Simulation summary

MGGAC run on Sr₃Si₅ [#157], neutral interstitial H, supercell size: 24 atoms finished: density of states within about 0.4 eV of the Fermi energy = 0.251 states/eV per atom
r²SCAN run on A15 triniobium germanide, Li-for-Ge substitution, 1 of 8 replaced finished: density of states within about 0.4 eV of the Fermi energy = 1.054 states/eV per atom
GGA-PBEsol run on Y₄PtAu₃ [#25], Cu-for-Au substitution (site 1 of 3), 1 of 12 replaced finished: density of states within about 0.4 eV of the Fermi energy = 0.667 states/eV per atom
r²SCAN run on IrCo₅Ni₄ [#156] finished: density of states within about 0.4 eV of the Fermi energy = 0.909 states/eV per atom, spin polarisation near the Fermi level = -62.68 %, maximum local spin moment = 2.070 Bohr magnetons
HSE06+D3(BJ) run on Mo₃ReS₄Se₄ [#25], neutral vacant Se site (next to 1 Mo and 2 Re), supercell size: 24 atoms (remark: doubtful: the average over energy may be far from the value at the Fermi level itself, and can even change the other way) finished: density of states within about 0.4 eV of the Fermi energy = 0.080 states/eV per atom
HSE run on Sr₂Au₄Ge₃As [#21] finished: density of states within about 0.4 eV of the Fermi energy = 0.322 states/eV per atom
HSE run on ThIr₂Ge₂ [#67], In-for-Ge substitution (5-fold site), 1 of 12 replaced finished: density of states within about 0.4 eV of the Fermi energy = 0.381 states/eV per atom
OFR2 run on Fe2Al3Si [Fd-3m], Ga substituting for Al, 1 in 12 finished: density of states within about 0.4 eV of the Fermi energy = 0.570 states/eV per atom
r²SCAN+SOC run on In₇Te [#225] finished: density of states within about 0.4 eV of the Fermi energy = 0.424 states/eV per atom
r²SCAN run on güggenite (MgCu₂O₃), Ir-for-Mg substitution, 1 of 8 replaced (remark: doubtful) finished: density of states within about 0.4 eV of the Fermi energy = 0.242 states/eV per atom, total spin moment ms of the cell = 3.266 Bohr magnetons, maximum local spin moment = 0.563 Bohr magnetons
optB88-vdW run on CaMg₄Ir [#51], neutral antisite Ca on the Ir sublattice, supercell size: 24 atoms finished: density of states within about 0.4 eV of the Fermi energy = 0.573 states/eV per atom
vdW-DF2 run on WSnS₃Te [#44] finished: density of states within about 0.4 eV of the Fermi energy = 0.352 states/eV per atom